Simulation summary

TiPt4Al in Cmmm, +3% biaxial strain in the (001) plane, other dimensions held | PET-MAD-S 1.6 (machine-learned potential) | energy relative to the unstrained structure: 29.26 meV/atom | direction-averaged in-plane stress σip (positive for tension): 9.446 GPa
ordered Hg₀.₇₅Zn₀.₂₅S₀.₂₅Te₀.₇₅ in R3m, +1.2% (112̄0) biaxial strain | Stillinger-Weber (force field) | energy relative to the unstrained structure: 1.979 meV/atom | direction-averaged in-plane stress σip (positive for tension): 0.879 GPa
quaternary Heusler MnCoNiSn in F4̄3m, +1% equibiaxial strain in (001), other strain components zero | MACE-MPA-0 (machine-learned potential) | energy relative to the unstrained structure: 2.683 meV/atom | direction-averaged in-plane stress σip (positive for tension): 3.053 GPa
AgTlGeF₆ in P312, -4.5% (0001) biaxial strain | r²SCAN | energy relative to the unstrained structure: 15.29 meV/atom | direction-averaged in-plane stress σip (positive for tension): -2.968 GPa
cesium silver telluride (Cs₃AgTe) in P6₃/m, under uniaxial strain of -1.5% in the [0001] direction, other dimensions fixed | LDA | energy relative to the unstrained structure: 1.192 meV/atom | uniaxial stress (tension positive): -0.601 GPa
rutile germanium(IV) oxide, under uniaxial strain of +2% in the [001] direction, other dimensions fixed | r²SCAN | energy relative to the unstrained structure: 5.989 meV/atom | uniaxial stress (tension positive): 10.79 GPa
ordered CaAs₀.₂₅P₂.₇₅ in P1, +1% (100) biaxial strain | MACE-MPA-0 (machine-learned potential) | energy relative to the unstrained structure: 0.829 meV/atom | direction-averaged in-plane stress σip (positive for tension): 0.578 GPa
indium(II) sulfide in Pnnm, -0.5% (001) biaxial strain | r²SCAN | energy relative to the unstrained structure: 0.348 meV/atom | direction-averaged in-plane stress σip (positive for tension): -0.457 GPa
Cu₂CdSnSeTe₃ in Cm, under uniaxial strain of +3% in the [010] direction, other dimensions fixed | r²SCAN | energy relative to the unstrained structure: 6.553 meV/atom | uniaxial stress (tension positive): 2.365 GPa
tin(II) oxide in Pmn2₁, applied [100]–[001] shear of +2.4% | LDA | energy relative to the unstrained structure: 0.786 meV/atom | τ_shear: 0.608 GPa
AgAlSe2 in P3m1, +0.75% uniaxial strain along [1-100] | PBEsol | energy relative to the unstrained structure: 0.273 meV/atom | uniaxial stress (tension positive): 0.581 GPa
ordered Cd₀.₄Hg₀.₄Zn₀.₂Se in Cm, +1.5% (001) biaxial strain | SG4 | energy relative to the unstrained structure: 2.025 meV/atom | direction-averaged in-plane stress σip (positive for tension): 0.844 GPa
ZnTe in F-43m, +4.5% shear strain between [001] and [110] | r2SCAN+D3(BJ)-ATM | energy relative to the unstrained structure: 6.103 meV/atom | τ_shear: 1.542 GPa
Pt3Au2Cu in P-3m1, -0.5% uniaxial strain along [1-100] | EAM (force field) | energy relative to the unstrained structure: 0.160 meV/atom | uniaxial stress (tension positive): -0.684 GPa
rhombohedral alite (C3S), -3.6% equibiaxial strain in (101̄0), other strain components zero | PBEsol | energy relative to the unstrained structure: 28.77 meV/atom | direction-averaged in-plane stress σip (positive for tension): -10.31 GPa
27R-SiC in R3m, -2% uniaxial strain along [0001] | GFN1-xTB (tight binding) | energy relative to the unstrained structure: 6.164 meV/atom | uniaxial stress (tension positive): -8.780 GPa
ordered Sc₀.₃₇₅In₀.₃₇₅Ga₀.₂₅N in P2/m, +1.2% (010) biaxial strain | PBEsol | energy relative to the unstrained structure: 3.971 meV/atom | direction-averaged in-plane stress σip (positive for tension): 4.623 GPa
strontium indium iodide (SrIn₂I₄) in C2/m, -2.4% (010) biaxial strain | rev-vdW-DF2 | energy relative to the unstrained structure: 3.163 meV/atom | direction-averaged in-plane stress σip (positive for tension): -0.514 GPa
zinc-blende magnesium selenide in F4̄3m, +3% (001) biaxial strain | r2SCAN+D3(BJ) | energy relative to the unstrained structure: 5.958 meV/atom | direction-averaged in-plane stress σip (positive for tension): 1.177 GPa
indium bismuth selenide (In₂Bi₂Se₅) in P3̄m1, -4.5% equibiaxial strain in (0001), other strain components zero | r2SCAN+D3(BJ) | energy relative to the unstrained structure: 43.11 meV/atom | direction-averaged in-plane stress σip (positive for tension): -6.351 GPa
Pb3MgSe2Te2 in R3m, -1% biaxial strain in the (10-10) plane | SevenNet-0 (machine-learned potential) | energy relative to the unstrained structure: 1.265 meV/atom | direction-averaged in-plane stress σip (positive for tension): -0.676 GPa
bismuth oxyselenide in I4/mmm, applied [001]–[110] shear of +4.5% | r²SCAN | energy relative to the unstrained structure: 1.275 meV/atom | τ_shear: 0.585 GPa
lead aluminum niobium oxide (Pb₂AlNbO₆) in Fm3̄m, applied [001]–[110] shear of +2.4% | SevenNet-l3i5 (machine-learned potential) | energy relative to the unstrained structure: 2.033 meV/atom | τ_shear: 2.168 GPa
K2HfCl2I4 in C2/m, +1.2% uniaxial strain along [001] | r²SCAN | energy relative to the unstrained structure: 0.334 meV/atom | uniaxial stress (tension positive): 0.230 GPa
Ba2Sn3O8 in C2/m, +1.5% biaxial strain in the (001) plane | PBEsol | energy relative to the unstrained structure: 2.751 meV/atom | direction-averaged in-plane stress σip (positive for tension): 1.798 GPa
InGaBP₃ in P3m1, -2% [0001] uniaxial strain | r2SCAN+D3(BJ) | energy relative to the unstrained structure: 5.033 meV/atom | uniaxial stress (tension positive): -4.179 GPa
AgZnVO4 in I-4, -0.8% biaxial strain in the (100) plane | PBEsol | energy relative to the unstrained structure: 0.420 meV/atom | direction-averaged in-plane stress σip (positive for tension): -0.563 GPa
wurtzite BeO in P63mc, +1% biaxial strain in the (10-10) plane | r²SCAN | energy relative to the unstrained structure: 1.889 meV/atom | direction-averaged in-plane stress σip (positive for tension): 4.939 GPa
ordered Rb₀.₅Li₀.₅Br in Immm, under uniaxial strain of +1.5% in the [100] direction, other dimensions fixed | vdW-DF2 | energy relative to the unstrained structure: 0.565 meV/atom | uniaxial stress (tension positive): 0.427 GPa
gold, -1.5% (111) biaxial strain | HSE06 (remark: doubtful) | energy relative to the unstrained structure: 5.173 meV/atom
chalcopyrite CuInSe2 in I-42d, +1.6% uniaxial strain along [110], other dimensions held | PBEsol | energy relative to the unstrained structure: 1.868 meV/atom | uniaxial stress (tension positive): 1.547 GPa
ordered Sn₀.₅Ge₀.₅O in P4mm, -1.5% (001) biaxial strain | r2SCAN+rVV10 | energy relative to the unstrained structure: 4.972 meV/atom | direction-averaged in-plane stress σip (positive for tension): -3.585 GPa